Computed values

[DFT-r2SCAN] Ge2PdPt2Y in P-3m1, no. 164: (ρλ)_max (worst transport axis) = 73.9 ×10⁻¹⁶ Ω m²